Simulation summary

monoclinic hafnium oxide, complex of a titanium dopant on a hafnium site and hydrogen in an interstitial position (Ti_Hf–H_i), μ_tot(q = +1) = 0 μB, μ_tot(q = 0) = 1 μB, q = +1 in a metastable atomic configuration / HISS (remark: such barriers missed their lab check, and real ones can be far lower) / classical electron-capture energy barrier from the crossing of the configuration-coordinate curves, initial charge +1 0.83 eV / Eb (Marcus), electron capture, q = +1 0.87 eV